Calculated properties

Within GGA-PBEsol, HfO4Zr in P-4m2 (+1.2% biaxial strain in the (001) plane) is found to have a volume of 11.2 A^3/atom.

Within HSE06@PBE, Al2GaSb3 in P3m1 is found to have a calculated band-gap energy of 1.13 eV.

Within rSCAN, a 2D sheet of CdI2 is found to have an E_vac − E_VBM of 6.74 eV.

Fe5Co4Pd in P4/m (-0.8% uniaxial strain along [110]) was studied in EAM (force field), where its total energy per atom referenced to zero strain equals 0.235 meV atom⁻¹ and its uniaxial stress (tension positive) equals -0.805 GPa.

VWO5 in I4mm was studied in GGA-PBEsol, where its volume equals 16.5 A^3/atom.

Na2NbO6Ta in P4/m was studied in GGA-PBE, where its calculated band-gap energy equals 1.94 eV.

NaYGe2O6 in P4/mmm (at 4 GPa) was studied in GGA-PBEsol, where its unit-cell parameter a equals 3.700 Å, its c equals 7.491 Å, its calculated density equals 5.720 g/cm3, its mean NN distance equals 1.996 Å, its minimum distance from Na to its nearest neighbors equals 2.616 Å and its largest Na–ligand distance in the first coordination shell equals 2.782 Å.

Mg4SSe2Te in Amm2 was studied in PBE+D3(BJ), where its hole conductivity effective mass (directional harmonic mean) equals 0.474 m_0.

Within PET-OMat-S (machine-learned potential), C6Si5Sn in P3m1 is found to have a heat of formation of 0.01 eV/atom.

Within r²SCAN, CaGeMgSe3 in P-6 is found to have a minimum optical phonon frequency ω_min at the Γ point (imaginary modes negative) of -147.4 cm-1.

Within r²SCAN, C2Ge2Pb5Sn in R3m is found to have a heat of formation of 0.84 eV/atom.

Within GGA-PBEsol, La2O6RuSc in P4/mmm is found to have a volume of 12.5 A^3/atom.

Within GGA-PBE, Na2Al2SiGe in P4mm is found to have a unit-cell parameter a of 4.162 Å, a c of 7.390 Å, a calculated density of 2.603 g/cm3 and a mean NN distance of 2.776 Å.

Within PBE+U, SnNiF4 in C2/c is found to have a volume of 15.9 A^3/atom.

Within r²SCAN, C3HfN3Ti5 in Cm (+1.2% biaxial strain in the (100) plane) is found to have a largest N–ligand distance in the first coordination shell of 2.232 Å and a strain along the (100) plane normal of -0.554 %.

CuAu-ordered CuInS2 in P-4m2 (at 2 GPa) was studied in LDA (remark: doubtful), where its elastic tensor component C44 equals 34.61 GPa, its Hill-averaged Poisson ratio equals 0.369, its polycrystalline longitudinal sound velocity equals 4.971 km/s, its shear sound speed (polycrystalline) equals 2.267 km/s and its θ_D from elastic constants equals 280.9 K. Measurements on CuInS2 (I-42d) at ambient pressure find a Debye temperature of 264 K (bulk).